Calculated properties

Formula  Symmetry  Case  Theory  Density of states within about 0.4 eV of the Fermi energy [states/eV per atom]
Sc2SbS  R-3m  Se substituting for S, 1 in 7  HSE06  0.357
GeSi3C3Sn  P1  phosphorus atom occupying a carbon lattice site (site 6 of 6), 1 in 12  HISS  0.125